Within r²SCAN+rVV10, iridium(111) on an yttrium phosphate (100) substrate (remark: this method failed a lab check: a work of adhesion's change between two substrates) is found to have an interface separation energy of 0.85 J m-2, a work of adhesion (lesser of the work of separation and twice the metal surface energy) of 0.85 J m-2 and an angle of contact of 135 degrees.